| Formula | Symmetry | Case | Method | Result |
|---|---|---|---|---|
| Ga₂IrBa | P6₃/mmc, hexagonal | V_Ba (q = 0), 32 atoms/cell | r2SCAN | average outward displacement of the defect's nearest neighbors 0.005 angstrom; displacement d_max of the most displaced host atom 0.155 angstrom |
| IrRuPt8Ni2Si8 | Pm | - | HSE06 | electronic density of states near the Fermi level (within about 0.4 eV) 0.317 states/eV per atom |